Computed values

With r²SCAN, we obtain for the point defect Pt_i in FeSi-type RuSi [P213] (remark: this charge state isn't settled) a r_min(Pt–Si), charge state q = 0 of 2.18 Å.
Calculations on GaN with dual cation substitution by Zn (16.7%) and Hf (16.7%) in the layered-hexagonal (h-BN-type) phase, layers held planar (clamped to the wurtzite phase's (0001) plane at -2% biaxial strain, one quasi-random Ga32Zn8Hf8N48 cell) with r2SCAN+rVV10 yield an effective coordination number around Ga of 3.1, a d_mean(Ga), bond length of 1.837 Å, an effective coordination number around Zn of 3.0, a d_mean(Zn), bond length of 1.888 Å, an effective coordination number around Hf of 4.1 and a d_mean(Hf), bond length of 2.025 Å.
Calculations on gaseous Ni(EtCp) (name: (ethylcyclopentadienyl)nickel) with G0W0@ωB97X-D3(BJ)//ωB97X-D3(BJ) (remark: not checked against measurements) yield a BE of occupied level 19 (levels counted from the highest, degeneracies grouped) of 12.8 eV, a BE of occupied level 20 (levels counted from the highest, degeneracies grouped) of 12.8 eV, a BE of occupied level 21 (levels counted from the highest, degeneracies grouped) of 13.0 eV, a BE of occupied level 22 (levels counted from the highest, degeneracies grouped) of 13.2 eV, a BE of occupied level 23 (levels counted from the highest, degeneracies grouped) of 13.3 eV and a BE of occupied level 24 (levels counted from the highest, degeneracies grouped) of 13.3 eV.
Calculations on the reaction La-O + NH3 → La-NH2 + H-O of one molecule with one La-O bond in La2Si2O7 with an amorphous structure (at one 2.64 Å bond picked as typical, with the attacked La bonded to 8 O, and the leaving O to 1 Si and 3 La at angles of 94°, 98° and 113° to the bond) with transition-state theory on r2SCAN+rVV10 (remark: not checked against measurements; a learned potential made the glass; other bonds change too; the search is unsure in glasses with a metal; the attacked bond doesn't fully break; a higher saddle may lie on the way; no tunnelling or back reaction) yield a log10 of the first-order rate constant in s⁻¹ at 400 °C for a molecule adjacent to the bond of 1.6, a log10 of the reaction rate per bond in s⁻¹ at 400 °C, in equilibrium with the gas at 1 bar of -8.5, a log10 of the first-order rate constant in s⁻¹ at 900 °C for a molecule adjacent to the bond of 6.5 and a log10 of the reaction rate per bond in s⁻¹ at 900 °C, in equilibrium with the gas at 1 bar of -2.8.